Simulation summary

When a surface C atom (bonded to 3 H, and to Cl of the adsorbate; 1.3 Å below the adsorbate-free surface's top heavy atom) beside reacted Cl2 (split into CH3Cl (with CH3 from the slab, with no bond to the surface) and Cl (on Si)) on α-cristobalite SiO$_{2}$(101) with OSiMe3 and OH coverages of 2.4 and 2.4 nm⁻² (surface coverage 0.61 nm⁻²) is calculated with r²SCAN ΔSCF on r²SCAN+rVV10 geometries (remark: its lab check passed, but had no case like this; one of several forms of this termination; other products may be lower), the C 1s binding energy (referenced to the vacuum level of the adsorbate-free surface, calibrated to one measured line) is 290.99 eV.